## P1 Pt5 Sn1 (space group P4/mmm), geometry optimized at the r²SCAN level
r2SCAN + SOC + Boltzmann transport with a constant mean free path results
remark: not checked against measurements; the lattice has imaginary phonons at 295 K in one or more functionals
transverse orbital magnetoresistance Δρ/ρ at Bλ = 100 T nm (averaged over three axes): 0.60 %
transverse orbital magnetoresistance Δρ/ρ at Bλ = 1000 T nm (averaged over three axes): 27 %
relative resistivity change from orbital motion in a longitudinal magnetic field, averaged over three axes at Bℓ = 100 T nm: 0.36 %
relative resistivity change from orbital motion in a longitudinal magnetic field, averaged over three axes at Bℓ = 1000 T nm: 13 %

## Zr(MeCp)2Me(OMe) adsorbed on hydroxylated α-Al2O3(0001), with 15.3 bridging OH per nm², non-dissociative adsorption, θ = 0.73 nm⁻²
ωB97M-V//r2SCAN+rVV10 results
remark: not checked against measurements
adsorption energy (negative if bound): -1.12 eV

## amorphous HfSiO4, one H2O molecule, at one cell's bottleneck, centred 1.93 Å from the nearest atom of the undisturbed glass, closest contact H to O 1.71 Å
r2SCAN on r2SCAN+rVV10 geometries results
remark: not checked against measurements; a learned potential made the glass; for the intact gas, which may also react with the glass; the gas only turns or shifts at the saddle; the barrier is only a lower bound for its path
permeation activation energy EP (maximum along the most favorable pathway through the glass, measured from the free gas): 0.90 eV
energy barrier for diffusion along the easiest path through the glass (highest point minus lowest-energy site): 2.46 eV

## bare β-Ga2O3(010), reaction Ga* + 3 HCl(g) + PMe3(g) → Ga vacancy holding 3 H + GaCl3(PMe3)(g) at a top Ga atom (originally bonded to 3 O), 1.37 nm² cell
HSE06-D3(BJ)//r2SCAN+rVV10 results
remark: not checked against measurements; the surface is metastable, as it has a lower form
overall reaction energy per removed atom: -5.67 eV

## gaseous InCl2(dmae), name: dichloro(2-dimethylaminoethoxo)indium
ωB97M-V without VV10//ωB97X-D3(BJ) results
remark: not checked against measurements
α_iso (static, electronic): 17.9 Å3

## N occupying the oxygen site in a-In2O3, O site, d(O–In) = 2.12, 2.15, 2.17, 2.47 Å in the pristine structure
DFT-r2SCAN results
remark: a learned potential made the glass; not checked against measurements, and a related check on crystals missed; a single hole may be bound too weakly; one site in one model
(0/1−) CTL below the CBM: 0.17 eV
(0/1−) CTL above the VBM: 0.92 eV

## pristine AlN(10-10) after adsorption of 3.2 HCl/nm², 0.93 nm^2 surface supercell
r2SCAN+rVV10 results
pre-modification mean Bader charge of surface Al that becomes bonded to 1 added Cl: 2.43 e
mean net atomic charge (Bader) after modification, surface Al with 1 added Cl neighbors: 2.50 e
initial mean bond distance to back-bonded N neighbors, intact bonds, for surface Al that takes up 1 added Cl: 1.810 Å
mean Al–N back-bond length after modification, intact back bonds of surface Al bonded to 1 added Cl: 1.885 Å

## decomposition of surface-bound cyclo[CH(SiCl3)CHCHCHCH] to surface cyclopentadienyl and surface SiCl3 on CoSi(100) terminated by both Co and Si
harmonic transition-state theory on optB88-vdW//rev-vdW-DF2 results
remark: the same calculation in rev-vdW-DF2 missed its lab check on barriers
log₁₀ of the forward rate constant kf (s⁻¹) at 200 °C: 0.1
log₁₀ of the forward rate constant kf (s⁻¹) at 300 °C: 2.3
log₁₀ of the forward rate constant kf (s⁻¹) at 400 °C: 3.9
300 °C reverse rate constant per site at unit coverages, log10(k/s⁻¹): -5.9
log10 γ at 300 °C, γ = reaction probability per gas-surface collision: -2.8

## Cu, gallium on a lattice site
DFT-PBEsol results
remark: this method missed its lab check
relaxation volume: 2.9 Å3
dE_f/dε for biaxial strain in the (111) plane, tension positive: -38 meV/%
∂E_form/∂ε for [100] uniaxial loading with free lateral relaxation, tensile strain positive: -5 meV/%

## pristine MgO(100) after adsorption of 5.7 HF/nm², removal of one surface atom as MgF2(g), 1.41 nm^2 surface supercell
r2SCAN+rVV10 results
remark: not checked against measurements; a rebuilt layer, which a real surface needn't reach; an upper bound
ΔE_removal at the most favorable site found, with any ligands drawn from the surface: 6.65 eV

## gaseous SnMe3(NHMe), name: trimethyl(methylamido)tin
ωB97M-V//ωB97X-D3(BJ) results
remark: not checked against measurements
vertical ionization potential: 8.14 eV
AIE: 7.44 eV

## bare W(110), C atom (in C6H17N3Si; bonded to 3 H and N; C-N 1.47 Å; one of 4 alike) of reacted SiH(NMe2)3 (split into C6H18N3Si (on W) and H (on W)), coverage 0.88 per nm²
RPBE ΔSCF on r2SCAN+rVV10 geometries results
remark: its lab check passed, but had no case like this; other products may be lower
C 1s binding energy (referenced to the Fermi level, calibrated to one measured line): 285.60 eV

## 3C-SiC, titanium-for-carbon substitution, net charge +2, off-centre Ti in the optimised geometry, akin to an interstitial with an adjacent vacancy
HSE06 (partly with r2SCAN force constants) + T-matrix results
remark: not checked against measurements; the defect's scattering is probably a little low; a weak resonance can come from the cell's size; from a small supercell, whose images affect the defect strongly
resonance frequency for phonon scattering: 5.5 THz

## gas-phase dissociative ionization e⁻ + SiH2(NCMe) → SiH(NCMe)⁺ + H + 2 e⁻, NCMe: acetonitrile
B2GP-PLYP-D3(BJ)//ωB97X-D3(BJ) results
remark: not checked against measurements
Eth (thermochemical, 0 K): 9.22 eV

## Fe_3 on single-layer WSe2, lowest-energy geometry found, no chemical reaction with the support
r2SCAN+rVV10 results
remark: this method missed its lab check; rests on an intact structure that is metastable against reacting with the surface
energy to remove one atom from the cluster as an isolated adatom: 1.54 eV

## *Ir(C2H5)(CO)3 + *H → *Ir(CO)3 + *C2H6 on the mixed Al/Ir-terminated IrAl(110) surface
rev-vdW-DF2 results
remark: this method puts whole depositions too far uphill
reaction energy for separately adsorbed reactants and products: -0.06 eV

## amorphous In-Zn oxide (In:Zn = 1:1), In atom (bonded to 6 O; 3.76 Å from the defect) at an O vacancy holding two H (charge 0; as two H on metals; the missing O was bonded to 2 In and 1 Zn; nearest metals Zn at 1.9 Å, In at 2.0 Å, In at 2.1 Å, In at 3.1 Å and In at 3.4 Å)
LAK on r2SCAN geometries results
remark: such values missed their lab check, which had only other elements; a learned potential made the glass; includes a lasting rearrangement of the glass
¹¹⁵In quadrupole coupling C_Q (eQV_zz/h): 149 MHz

## TS3 of the aqueous SiF3-NHSiH3 + HF reaction (Si–N cleavage, cluster model of SiN_x), 3 further explicit waters, etchant at 1 mol/L, associative path; at this point: Si-O forms
ωB97M-V/SMD//B3LYP-D4 results
WBI of the Si–N bond to the leaving group: 0.48
intrinsic atomic orbital (IAO) charge on the Si center: 2.05 e
IAO charge q(N) of the leaving atom: -0.96 e
Wiberg bond index of the forming Si–O bond: 0.05

## metal–ferroelectric–metal stack (P4mm PbTiO3 (001) film, RhAl (001) electrodes with Rh termination, short-circuited), 17-cation-layer film, PbO termination, CsCl-structured RhAl strained to the film lattice, abrupt monodomain model
r2SCAN+rVV10 results
remark: not checked against measurements
bulk value of the average out-of-plane cation–anion polar shift: 0.41 Å

## Si–O bond-breaking reaction of H3PO4 with the hafnium silicate cluster Si(OH)3-OHf(OH)3 in water, 3 added explicit waters, c(etchant) = 1 mol/L, along the associative path
ωB97M-V/SMD//B3LYP-D4 results
remark: this method missed its lab check; includes the metal's uptake of water; the metal may hold too few waters; forms with a further bridge, which can be much lower, were left out
reactant-complex free energy at 25 °C, referenced to the free reactants: -62.0 kJ mol⁻¹
ΔG‡(TS1) vs. separated reactants (Si–O formation + H transfer, 25 °C): 1.9 kJ mol⁻¹
free energy of the adduct intermediate relative to the isolated reactants at 25 °C: -14.0 kJ mol⁻¹
Gibbs free energy change ΔG on going from the separated reactants to the second TS (Si–O scission) at 25 °C: -2.7 kJ mol⁻¹
Gibbs free energy of the product complex relative to the separated reactants at 25 °C: -45.9 kJ mol⁻¹

## a-InGaZnO (In:Ga:Zn = 3:2:1), O atom (bonded to 2 In and 1 Zn at 2.06 to 2.08 Å), defect-free, melt-quenched sample 1
r2SCAN with semicore states results
remark: such values missed their lab check; a learned potential made the glass
¹⁷O quadrupole coupling constant (C_Q): 4.57 MHz

## As1 Ga1, arsenic monovacancy, charge +2, spin 1/2, about C3v symmetry, nucleus: Ga with 3 As at 2.40 Å, 4.5 Å from the atom with the most spin
PBEsol on HSE06 geometries results
remark: this charge is never the stable one; the isotropic part lacks core polarization
gallium-69 contact hyperfine constant: 14.3 MHz
b(⁶⁹Ga) (axial hf term, A∥ = a + 2b): 15.6 MHz

## a-InGaZnO (In:Ga:Zn = 5:1:6), O atom (neighbours Zn at 1.98 Å (which has 4 O), In at 2.07 Å (4 O), Zn at 2.09 Å (4 O), Zn at 2.13 Å (4 O); 2.54 Å from the defect) at an O vacancy (charge +2; the missing O was bonded to 2 In and 2 Zn; nearest metals In at 2.5 Å, Zn at 2.6 Å, Zn at 2.6 Å, Zn at 2.6 Å and In at 2.7 Å), broadened by 1 eV, energy scale aligned to the experimental peak of ZnO
LAK with a full core hole on r2SCAN geometries results
remark: not checked against measurements; a learned potential made the glass
cross section at the 1st of 5 maxima in the O K-edge NEXAFS spectrum: 0.96 Mb
O K-edge absorption cross section at the 2nd of 5 peaks: 0.88 Mb
O K-edge XANES intensity at the top of peak 3 of 5 (as a cross section): 0.63 Mb
peak absorption cross section σ_peak at the oxygen K edge (4th peak out of 5): 0.52 Mb
peak absorption cross section σ_peak at the oxygen K edge (5th peak out of 5): 0.56 Mb

## Pt adatom on porous free-standing graphene lacking one six-atom ring, with 6 in-plane O atoms taking the place of the rim atoms, at the relaxed adatom position
r2SCAN+rVV10 results
net Bader charge of Pt: -0.07 e
μ_Pt (Hirshfeld): 0.00 μ_B
total spin magnetic moment: 0 μ_B
minimum Pt–C separation: 2.01 Å

## diamond cubic Si (space group Fd-3m), As on Si's site next to Pt on Si's site, charge -1, spin 1, about C3v symmetry, nucleus: As with 3 Si at 2.37 Å and 1 Pt at 2.42 Å, part of the defect, 2.42 Å from the atom with the most spin
r2SCAN on HSE06 geometries results
remark: the ground state is unsure; sensitive to the k-mesh; the isotropic part lacks core polarization; in a test radical the isotropic part was over 25% off the all-electron value
⁷⁵As isotropic hfcc: -38.9 MHz
⁷⁵As anisotropic HFCC (A∥ − A_iso)/2: -1.64 MHz

## gas-phase dissociative electron attachment e⁻ + HfCp2Me2 → HfCpMe2⁻ + Cp
B2GP-PLYP-D3(BJ)//ωB97X-D3(BJ) results
remark: not checked against measurements
Eth (thermochemical, 0 K): 4.30 eV

## cerium-doped tetragonal-phase Hf0.5Zr0.5O2 (P42/nmc), doping level 6.25% of cation sites, in-plane cell vectors of the polar phase's (111) plane scaled by 0% biaxial strain, own orientation of lowest energy, one special quasi-random Hf15Zr15Ce2O64 cell
DFT (LDA) results
remark: the same calculation in r2SCAN+rVV10 missed its lab check
relative energy with respect to the ferroelectric Pca2_1 film: 26.0 meV per formula unit

## SiO2 (amorphous), one Kr atom, lowest-energy interstitial site of one cell, centre 3.57 Å from the nearest pristine host atom, shortest contact with the host Kr···O 3.58 Å
PBE0-D3(BJ) on r2SCAN+rVV10 geometries results
remark: not checked against measurements; a learned potential made the glass
solution energy E_sol (gas-phase reference, negative = bound): -0.32 eV

## nonpolar orthorhombic Pbcn polymorph of HfO2 at an Y cation fraction of 6.25% and a compensating O-vacancy site fraction of 1.56%, zero stress, one Hf30Y2O63 special quasirandom structure (SQS)
DFT-r2SCAN results
pseudocubic short-axis length: 4.942 Å
length of the middle pseudocubic axis: 5.234 Å
largest pseudocubic lattice parameter: 5.716 Å

## reaction CNH* → CN* + H* on Si-terminated ZrSi2(021) (axes c < a < b)
harmonic transition-state theory on r2SCAN+rVV10//rev-vdW-DF2 results
remark: the same calculation in rev-vdW-DF2 missed its lab check on barriers
log₁₀ of the forward rate constant kf (s⁻¹) at 200 °C: 7.6
log₁₀ of the forward rate constant kf (s⁻¹) at 300 °C: 8.7
log₁₀ of the forward rate constant kf (s⁻¹) at 400 °C: 9.5
300 °C reverse rate constant per site at unit coverages, log10(k/s⁻¹): 1.9

## single Cl_Si defect 5.1 Å beneath the Si-terminated PtSi(011) surface, cell edges b₀ < a₀ < c₀
r2SCAN+rVV10 on rescaled rev-vdW-DF2 geometries results
remark: the same calculation in rev-vdW-DF2 missed its lab check on pure metals
substitution energy of Cl for Si (Cl referenced to gas-phase HCl minus ½ H2, Si to solid Si): 3.20 eV

## (Zn, Si)-codoped w-Al0.67Sc0.33N with Zn on 2.08% and Si on 2.08% of cation sites, zero stress, one Al30Sc16SiZnN48 special quasirandom structure (SQS)
DFT-PBEsol results
piezoelectrically stiffened longitudinal sound velocity along the c axis: 8.42 km s⁻¹